First-principles data

## CmCd3O4 in Pm-3m
HSEsol results
largest on-site spin moment: 6.473 μB
CmO–CdO mixing enthalpy (both reference phases in space group Fm-3m): -77.48 meV/atom

## H2MnOCl2 in Pnma, (100) surface, 8.9 Å film
DFT-PBEsol results
remark: doubtful: the result may have an error that comes from the set-up or the analysis
largest on-site spin moment: 4.247 μB

## V2Ti2O7(010) surface in P-1, 10.0 Å thick film
DFT (r2SCAN) results
largest on-site spin moment: 1.584 μB

## TiRhCoSn(110) surface in F-43m, 6.5 Å thick film
rVV10 results
remark: not the ground state; doubtful
largest on-site spin moment: 0.000 μB